DFT results

1. α-cristobalite SiO2(101) with a single-silanol density of 4.9 nm⁻², band of the Si-O stretch of O bonded to Hf and Si (mixed with the C-C stretch of CH3 bonded to C; one mode per cell) at the reacting site after the step O-H* + Hf(NEt2)4 → O-Hf(NEt2)3* + HNEt2, 1.6 nm² cell: rev-vdW-DF2 (remark: the product may have lower forms) mean length of the stretching bonds 1.604 Å